Cd₅Zn₂Se₇ (space group No. 160) / PET-MAD-S 1.6 (machine-learned potential) / formation energy: -0.77 eV per atom
Sc3InGa2Al4N10 (space group C2) / r2SCAN / formation energy: -1.31 eV per atom
Ba₂MgSeO₆ (space group No. 225) / OFR2 / formation energy: -2.15 eV per atom
ordered Rb₀.₅K₀.₅C (space group No. 9) / r2SCAN / formation energy: 0.14 eV per atom
BaSr3Au4Pb4 (space group C2/m) / WC (remark: doubtful: it includes the strain energy of another functional's geometry) / formation energy: -0.59 eV per atom
La₄AsTe₃ (space group No. 166) / PBEsol / formation energy: -1.62 eV per atom
Li4NpO5 (space group I4/m) / r2SCAN / formation energy: -2.63 eV per atom
HfSe (space group No. 194) / HSE06 (remark: doubtful: it includes the strain energy of another functional's geometry) / formation energy: -1.23 eV per atom
Zr6GeSb (space group Pm-3) / HSE06 (remark: doubtful: it includes the strain energy of another functional's geometry) / formation energy: -0.41 eV per atom
Hf₂Co₂Zn (space group No. 71) / r2SCAN / formation energy: -0.30 eV per atom
TiMnRhGe (space group No. 216) / PBEsol / formation energy: -0.62 eV per atom
Eu₃Rh₈B₆ (space group No. 69) / PBE+U / formation energy: -0.58 eV per atom
Ru₂Co₄Cu (space group No. 160) / optPBE-vdW (remark: doubtful: it includes the strain energy of another functional's geometry) / formation energy: 0.20 eV per atom
HfNbC₂ (space group No. 123) / r2SCAN / formation energy: -0.95 eV per atom
Mo₄IrPt₂Ni (space group No. 38) / MACE-MPA-0 (machine-learned potential) / formation energy: -0.14 eV per atom
ScHfTi₅Nb (space group No. 38) / PBEsol / formation energy: 0.07 eV per atom
ordered K₀.₂₅Li₀.₇₅HSe (space group No. 3) / PBEsol / formation energy: -0.61 eV per atom
Cd₂HgS₂Te (space group No. 119) / r2SCAN / formation energy: -0.52 eV per atom
TaNbPtCo3 (space group R3m) / LDA (remark: doubtful: it includes the strain energy of another functional's geometry) / formation energy: -0.29 eV per atom
Ti₄C₂PSe (space group No. 187) / r2SCAN / formation energy: -1.21 eV per atom
In₂Ga₃Al₂P₇ (space group No. 160) / SCAN+rVV10 (remark: doubtful: it includes the strain energy of another functional's geometry) / formation energy: -0.46 eV per atom
ordered In₁.₅Ga₀.₅PBi (space group No. 38) / r2SCAN / formation energy: -0.12 eV per atom
Hf₃PtS₂Se₆ (space group No. 10) / rev-vdW-DF2 / formation energy: -1.10 eV per atom
WSnTe4 (space group Cm) / LDA (remark: doubtful: it includes the strain energy of another functional's geometry) / formation energy: 0.13 eV per atom
Zr₃PO (space group No. 148) / SevenNet-0 (machine-learned potential) / formation energy: -1.51 eV per atom
Pb₂TiBiSe₆ (space group No. 148) / PET-OMat-S (machine-learned potential) / formation energy: -0.51 eV per atom
ZrPd₂In (space group No. 123) / vdW-DF-cx / formation energy: -0.63 eV per atom
SrBi2S4 (space group Cmcm) / rev-vdW-DF2 / formation energy: -1.01 eV per atom
YMnC (space group No. 131) / PET-OMat-S (machine-learned potential) (remark: not the ground state) / formation energy: -0.21 eV per atom
La₂Y₂Ge₂O (space group No. 139) / SevenNet-0 (machine-learned potential) / formation energy: -1.48 eV per atom
pyrite-type PtP2 (space group Pa-3) / r2SCAN / formation energy: -0.80 eV per atom
ordered OsAl₁.₅Ga₀.₅ (space group No. 5) / r2SCAN / formation energy: -0.55 eV per atom